monoclinic NaV₂O₄ (space group C2/c), start: r²SCAN+U; DFT (r²SCAN+U); Hubbard-corrected r2SCAN band gap underlying one-shot GW 0.49 eV